First-principles data

According to r2SCAN+rVV10, Al_Hf–V_O complex at the 180° (010) domain wall in orthorhombic Pca2_1 Hf₀.₅Zr₀.₅O₂ (with the tetragonal pattern reversed and the polar layers in register, which is locally Pbca, cations ordered in planes that alternate along c, charge +1, defect at (0, 0, 0) and (0.25, -0.25, 0.25) of the non-polar parent's cell, 3-fold O site, one defect per 53 Å² of wall) has a distance from Al to its nearest bonded neighbour at the lowest-energy domain-wall site of 1.83 Å, a net atomic charge of Al from Bader analysis, most stable site at the DW of 2.59 e, a shortest Al bond length in the preferred domain of 1.82 Å and a Bader partial charge of the aluminum atom in its preferred domain of 2.59 e.
According to r2SCAN+rVV10, aluminum substituting for zinc at the 180-degree domain wall on (213̄0) in wurtzite ZnO (IDB* domain wall, kink-to-kink distance 2½ cells, step carried by the kinks already present, charge state q = +1, planar defect density of 1 per 89 Å² of wall) has a distance from Al to its nearest bonded neighbour at the lowest-energy domain-wall site of 1.78 Å, a net atomic charge of Al from Bader analysis, most stable site at the DW of 2.56 e, a shortest Al bond length in the preferred domain of 1.79 Å and a Bader partial charge of the aluminum atom in its preferred domain of 2.56 e.
At the r2SCAN+rVV10 level, Al_Zr–V_O complex at the 180° (100) domain wall in orthorhombic Pca2_1 ZrO₂ (with the tetragonal pattern reversed and the polar layers in register, charge +1, defect at (0, 0, 0) and (-0.25, -0.25, 0.25) of the non-polar parent's cell, 3-fold O site, one defect per 51 Å² of wall) shows a distance from Al to its nearest bonded neighbour at the lowest-energy domain-wall site of 1.87 Å, a net atomic charge of Al from Bader analysis, most stable site at the DW of 2.59 e, a shortest Al bond length in the preferred domain of 1.83 Å and a Bader partial charge of the aluminum atom in its preferred domain of 2.58 e.
According to r2SCAN+rVV10, Al in place of Hf at the head-to-tail 90° domain wall on (011) in polar orthorhombic (Pca21) HfO2 (a twin that exchanges b and c, by the operation (a,c,b), charge -1, defect at (0.5, 0.5, 0) of the non-polar parent's cell, one defect per 74 Å² of wall) has a distance from Al to its nearest bonded neighbour at the lowest-energy domain-wall site of 1.83 Å, a net atomic charge of Al from Bader analysis, most stable site at the DW of 2.59 e, a shortest Al bond length in the preferred domain of 1.91 Å and a Bader partial charge of the aluminum atom in its preferred domain of 2.60 e.